Calculated properties

[r2SCAN] SrPdCuZn₂ in Imm2, No. 44: field gradient Vzz (Sr) = 2.75 ×10²¹ V/m², field gradient's asymmetry (Sr) = 0.19, quadrupole coupling size (Sr) = 20.3 MHz, highest NQR line (Sr) = 3.38 MHz, field gradient Vzz (Pd) = -4.90 ×10²¹ V/m², field gradient's asymmetry (Pd) = 0.64